DFT results

compound  space group  method  result
CuCoSn$_{4}$  I422  GGA-PBEsol  density 8.802 g/cm³; mean distance to the nearest neighbour 2.751 Å; lattice constant a 6.418 Å; lattice constant c 5.471 Å; mean distance from the Cu site to its 10 nearest neighbours 2.755 Å
ordered Hf$_{3}$Te$_{0.75}$S$_{0.25}$  P1  CHGNet 0.3.0 (machine-learned potential)  volume 21 Å³ per atom